Crystal, System, Method, Remark, Energy relative to the wurtzite phase [meV per formula unit]
layered hexagonal (held flat) ZnO with Li on 16.7% of the cation sites and B on 16.7% of the cation sites, "stress-free, one quasi-random Zn32Li8B8O48 cell", HSE06 on r2SCAN+rVV10 geometries, not checked against measurements, 147.0
"Zn+Zr co-substituted rocksalt AlN (cation-site fractions: 8.33% Zn, 8.33% Zr)", "unstressed, disorder represented by a single Al40Zn4Zr4N48 quasirandom cell", r2SCAN+rVV10, this method missed its lab check, 295.9
layered hexagonal polymorph of GaN (kept unbuckled) containing 4.17% beryllium in its cation sublattice and 4.17% oxygen in its anion sublattice, "unstressed, disorder represented by a single Ga46Be2N46O2 quasirandom cell", HSE06 on r2SCAN+rVV10 geometries, not checked against measurements, 465.6
rs-AlN with 25 cation% Y, "unstressed, disorder represented by a single Al36Y12N48 quasirandom cell", r2SCAN+rVV10, this method missed its lab check, 345.0
rs-Al0.83Sc0.17N with 12.5 cation% In, "unstressed, disorder represented by a single Al34Sc8In6N48 quasirandom cell", r2SCAN+rVV10, this method missed its lab check, 296.8
zinc blende ZnO with Li on 8.33% of the cation sites and Ga on 8.33% of the cation sites, "stress-free, one quasi-random Zn40Li4Ga4O48 cell", r2SCAN+rVV10, not checked against measurements, 0.6
"GaN with 25% cation-site In doping in the layered-hexagonal (h-BN-type) phase, layers held planar", "unstressed, disorder represented by a single Ga36In12N48 quasirandom cell", DFT (r2SCAN), not checked against measurements, 444.8
sphalerite-type Ga0.75Sc0.25N with Lu occupying 8.33% of the cation sublattice, "unstressed, disorder represented by a single Ga32Sc12Lu4N48 quasirandom cell", r2SCAN+rVV10, not checked against measurements, 68.4